First-principles data

revPBE+D3(BJ) predicts that the (100) facet of MgAg3 (I4/mmm) (10.2 Å thick film) has a vacuum work function of 3.84 eV.
GGA-PBEsol predicts that Sn replacing Bi (4-fold site) in a sheet of Bi2OS2 (site fraction 1/8) (remark: doubtful) has a vacuum work function of 4.70 eV.
GGA-PBE gives the (010) facet of Y2AlSnSi2 (C2/m) (6.2 Å thick film) a vacuum work function of 3.71 eV.
GGA-PBEsol predicts that the (010) facet of TiIrO4 (Cmmm) (12.9 Å thick film) has a vacuum work function of 5.83 eV.
GGA-PBE predicts that the (001) facet of CuZnS4 (P21/c) (8.9 Å thick film) has a vacuum work function of 5.24 eV.
GGA-PBE predicts that a film with its surfaces parallel to the (010) planes of TiAl2 (approximately 12 Å thick, with Ir on the outermost Al sites) has a vacuum work function of 4.13 eV.
PBE+D3 gives the (11-20) surface of GaBSb2 (P3m1) (6.0 Å film) a vacuum work function of 4.00 eV.
GGA-PBE gives the (001) surface of HfZrN2 (I41/amd) (9.0 Å film) a vacuum work function of 2.10 eV.
GGA-PBEsol gives the (010) facet of HfTaNbC3 (Imm2) (4.5 Å thick film) a vacuum work function of 3.29 eV.
GGA-PBEsol gives a film with its surfaces parallel to the (110) planes of Cr2Al (~8 Å thick) a vacuum work function of 4.96 eV.
GGA-PBE gives a film with its surfaces parallel to the (010) planes of TiSi (approximately 10 Å thick, with Mo on the outermost Ti sites) a vacuum work function of 4.24 eV.
GGA-PBE predicts that the (100) facet of IrNiSi2 (Pmn21) (5.2 Å thick film) has a vacuum work function of 4.80 eV.
GGA-PBEsol gives the (110) surface of TiWAgCu2 (I4mm) (5.7 Å film) a vacuum work function of 4.33 eV.
LDA predicts that the (11-20) surface of WP (P-6m2) (4.8 Å film) has a vacuum work function of 4.76 eV.
r²SCAN gives the (110) surface of L10 NiCu (P4/mmm) (3.5 Å film) a vacuum work function of 4.83 eV.
LDA predicts that the (100) surface of RhCo (Pmmn) (5.2 Å film) has a vacuum work function of 5.01 eV.
LDA predicts that the (11-20) surface of BaGa4Sn (P3m1) (9.5 Å film) has a vacuum work function of 3.32 eV.
GGA-PBEsol gives the (11-20) facet of alpha-Ti (P63/mmc) (4.3 Å thick film) a vacuum work function of 3.44 eV. Experiment gives Ti (hcp, P63/mmc) a work function of 4.17 eV (298.15 K).
LDA predicts that the (11-20) facet of HfWN2 (P-6m2) (4.4 Å thick film) has a vacuum work function of 4.27 eV.
LDA gives the (110) surface of BeFeCoSi (F-43m) (7.5 Å film) (remark: doubtful) a vacuum work function of 5.19 eV.
GGA-PBE predicts that a film with its surfaces parallel to the (111) planes of Ag3Au (~7 Å thick) has a vacuum work function of 4.70 eV.
GGA-PBEsol gives the (100) facet of CrMnB8 (C2/m) (10.8 Å thick film) a vacuum work function of 5.57 eV.
GGA-PBE predicts that the (010) facet of WMo (Cmmm) (6.7 Å thick film) has a vacuum work function of 4.71 eV.
GGA-PBEsol gives the (110) surface of WCu (Cmme) (10.2 Å film) a vacuum work function of 4.50 eV.
GGA-PBEsol predicts that the (001) surface of PdNi (C2/m) (8.6 Å film) has a vacuum work function of 4.99 eV.
LDA predicts that the (10-10) facet of VMoN2 (P-3m1) (4.9 Å thick film) has a vacuum work function of 4.95 eV.
GGA-PBEsol gives the (11-20) facet of Zr2CS MAX phase (8.5 Å thick film) a vacuum work function of 3.24 eV.
GGA-PBE predicts that the (111) surface of CuAl3 (Pm-3m) (4.5 Å film) has a vacuum work function of 4.24 eV.
GGA-PBEsol gives the (100) facet of Fe3PtNi2 (C2/m) (3.8 Å thick film) a vacuum work function of 4.25 eV.
GGA-PBEsol predicts that the (11-20) facet of HfZrCN (R3m) (8.2 Å thick film) has a vacuum work function of 2.89 eV.
GGA-PBE predicts that the (101) facet of γ-TiCu (8.3 Å thick film) has a vacuum work function of 4.27 eV.
r2SCAN+rVV10 gives the (11-20) facet of ZrNbN2 (P-6m2) (7.7 Å thick film) a vacuum work function of 4.03 eV.